Calculated properties

Q: What does r²SCAN+rVV10 on rescaled rev-vdW-DF2 geometries give for a layer of atomic O on the W(110) surface (O areal density 5.3 atoms nm⁻²) (remark: the same calculation in rev-vdW-DF2 missed its lab check on pure metals)?
A: The average adsorption energy per O atom relative to H₂O(g) − H₂(g), negative if exothermic is -1.94 eV.

Q: What does rev-vdW-DF2 give for a layer of atomic O on the Ru(10-11) surface (O areal density 15.1 atoms nm⁻²) (remark: this method missed its lab check on pure metals)?
A: The average adsorption energy per O atom relative to H₂O(g) − H₂(g), negative if exothermic is 0.27 eV.